Calculated properties

PBEsol predicts that ordered Cd0.5Zn0.5O(11-20) [P3m1, #156] (5.1 Å thick film) has a surface energy σ of 0.81 J/m².

r2SCAN+D3(BJ) gives an atomically thin sheet of CuSnO2 [P4mm, #99] (2 layers thick) (remark: doubtful) a density of electronic states g(E) within roughly 0.2 eV on either side of the Fermi level of 0.250 states/eV per atom.

RPBE predicts that neutral V_{Al} in Ga2AlPAs2 [I-4m2, #119] (+2% biaxial strain in the (001) plane of the ordered structure, 30-atom supercell) (remark: doubtful: the moment doesn't fit the electron count, so bands are partly filled on this k-mesh) has a M_tot per cell of 0.757 μ_B and a highest spin moment of any atom of 0.049 μ_B.

PBE predicts that Ag_{Si} in stishovite (SiO2) (substituted fraction x = 1/8) (remark: doubtful: it includes the strain energy of another functional's geometry) has a substitution energy E_sub of 10.56 eV.

PBE gives CsCl-type CsI(110) (9.9 Å thick film) a surface energy σ of 0.11 J/m².

PBE+rVV10L predicts that TaNb2Ge6 [C222] has a density of electronic states g(E) within roughly 0.4 eV on either side of the Fermi level of 0.358 states/eV per atom.

PBEsol gives a neutral P vacancy in Al2PAs [R3m] (52-atom cell, from the pure elements) (remark: doubtful: it includes the strain energy of another functional's geometry) a ΔEf of 3.92 eV.

HSE06 predicts that zinc-blende BP(110) [F-43m, #216] (6.4 Å thick film) has a CBM depth below vacuum of 4.87 eV.

PBE gives Li2ZnSi3(11-20) [P3m1, #156] (4.1 Å thick film) an average nearest-neighbour interatomic distance of 2.436 angstrom, a slab thickness between the outermost nuclei of 2.739 angstrom and a shortest interatomic distance d_min of 2.329 angstrom.

r2SCAN predicts that C40 TaGe2(0001) (11.2 Å thick film) has a vacuum work function of 4.37 eV.

PET-MAD-S 1.6 (machine-learned potential) gives HfZr2N4 [Imma, #74] a bulk modulus B0 of 221 GPa.

PET-MAD-S 1.6 (machine-learned potential) predicts that an atomically thin sheet of ordered Al0.5Ga0.5Se has an average two-dimensional elastic modulus E2D of 73.19 N/m.